First-principles data

| crystal | space group | case | theory | remark | result |
|---|---|---|---|---|---|
| ScHfCo2 | P4/mmm | - | DFT-PBEsol | - | DOS within ~0.4 eV of E_F 0.685 states/eV per atom; spin polarization near the Fermi level 7.78 %; max. atomic spin moment m_s 0.646 μB |
| MgNi₂ | Fd-3m, cubic | Co dopant on a Ni site, on 1 of 16 sublattice sites | TM | - | DOS within ~0.4 eV of E_F 0.914 states/eV per atom; spin polarization near the Fermi level -9.00 %; max. atomic spin moment m_s 1.312 μB |
| Ta₃Pd₇Au₂ | I4/mmm, tetragonal | W dopant on a Ta site (next to 12 Pd), on 1 of 6 sublattice sites | hybrid DFT (HSE06) | - | DOS within ~0.4 eV of E_F 0.412 states/eV per atom |
| Hf₄Zr₃Ti | Pmn2₁, orthorhombic | Sc dopant on a Zr site (site 1 of 2), on 1 of 12 sublattice sites | hybrid DFT (HSE06) | - | DOS within ~0.4 eV of E_F 0.633 states/eV per atom |
| 1T-VS2 | P-3m1 | - | rVV10 | - | DOS within ~0.4 eV of E_F 0.618 states/eV per atom; spin polarization near the Fermi level 11.24 %; max. atomic spin moment m_s 0.585 μB |
| B20 NiSi | P213 | Ga substituting for Si, 25% Ga | PBEsol+SOC | - | DOS within ~0.4 eV of E_F 0.325 states/eV per atom |
| TaMoS₃Se | R3m, rhombohedral | - | optB88-vdW | - | DOS within ~0.4 eV of E_F 0.385 states/eV per atom |
| Zr3InC | Pm-3m | Nb substituting for Zr, 4.17% Nb | DFT (r2SCAN) | - | DOS within ~0.4 eV of E_F 0.524 states/eV per atom |
| MnNi₆Zn | P-6m2, hexagonal | neutral Ni vacancy defect (site 2 of 2), 24 atoms per supercell | HSE12s | - | DOS within ~0.4 eV of E_F 0.261 states/eV per atom; spin polarization near the Fermi level -6.84 %; total spin moment per cell 29.41 μB; max. atomic spin moment m_s 4.271 μB |
| Mg2Ag2In | P4/mbm | Sn substituting for In, 1 in 6 | r2SCAN+D3(BJ)-ATM | doubtful | DOS within ~0.4 eV of E_F 0.255 states/eV per atom |
| Mn₃Fe₄ | R3, rhombohedral | Ru dopant on a Fe site (site 2 of 2), on 1 of 20 sublattice sites | r2SCAN+rVV10 | - | DOS within ~0.4 eV of E_F 0.774 states/eV per atom; spin polarization near the Fermi level -51.95 %; total spin moment per cell 108 μB; max. atomic spin moment m_s 3.718 μB |
| ZrCu₇Al₅ | C2, monoclinic | neutral Al vacancy defect (next to 6 Al, 7 Cu and 1 Zr), 26 atoms per supercell | EV93 | - | DOS within ~0.4 eV of E_F 0.379 states/eV per atom |
| Y2Ni3ZnGe4 | P-4m2 | - | DFT-PBEsol | - | DOS within ~0.4 eV of E_F 0.402 states/eV per atom |
| Ga3Al5N7As | Cm | - | DFT (r2SCAN) | - | DOS within ~0.4 eV of E_F 0.026 states/eV per atom |
| Zr6CoIn2 | P-62m | Sc substituting for Zr (13-fold site), 1 in 18 | optB88-vdW | - | DOS within ~0.4 eV of E_F 1.153 states/eV per atom |
| NiAs-type aluminum phosphide | P6₃/mmc, hexagonal | neutral Al-on-P antisite, 72 atoms per supercell | AM05 | - | DOS within ~0.4 eV of E_F 0.151 states/eV per atom |
| Ta3IrRh2 | P4/mmm | - | HSE12s | - | DOS within ~0.4 eV of E_F 0.652 states/eV per atom |
| Mn₂Pt₉Pd | P4/mmm, tetragonal | neutral Pd vacancy defect, 48 atoms per supercell | BEEF-vdW | - | DOS within ~0.4 eV of E_F 0.996 states/eV per atom; spin polarization near the Fermi level 10.49 %; max. atomic spin moment m_s 3.885 μB |
| Sr₃TiAl₂O₉ | P-3m1, trigonal | - | hybrid DFT (HSE06) | - | DOS within ~0.4 eV of E_F 0.405 states/eV per atom |
| Nb₄InC₂Se | P-6m2, hexagonal | N dopant on a C site, 25% N doping | mBEEF | - | DOS within ~0.4 eV of E_F 0.452 states/eV per atom |
| Zr₄NbN₄ | I4/m, tetragonal | neutral Zr-on-Nb antisite, 36 atoms per supercell | DFT (r2SCAN) | - | DOS within ~0.4 eV of E_F 0.341 states/eV per atom |
| VNi₆Si | P4/mmm, tetragonal | Pt dopant on a Ni site (next to 8 Ni and 4 Si), 16.7% Pt doping | DFT-PBEsol | doubtful: the average over energy may be far from the value at the Fermi level itself, and can even change the other way | DOS within ~0.4 eV of E_F 0.880 states/eV per atom |
| CoPt4Ni2Cu | P4mm | Mn substituting for Ni (site 2 of 2), 25% Mn | DFT (LDA) | - | DOS within ~0.4 eV of E_F 1.190 states/eV per atom; spin polarization near the Fermi level -11.21 %; total spin moment per cell 9.675 μB; max. atomic spin moment m_s 2.939 μB |
| Mn2CoAl | P4mm | - | DFT-PBEsol | doubtful | DOS within ~0.4 eV of E_F 0.572 states/eV per atom; spin polarization near the Fermi level 52.54 %; max. atomic spin moment m_s 2.098 μB |